Calculated properties

[PBEsol] AuCu3-type ScPd3, Sn dopant on a Pd site (Sn(Pd)), 1-in-24 replacement: lattice constant a = 3.958 Å, mean distance from the doped site to its 12 nearest neighbours = 2.839 Å, change in volume per atom = 1.094 %
[HSE06@PBE] rhombohedral Bi2Se3 (R-3m), sheet, 2 layers: ionization potential = 5.77 eV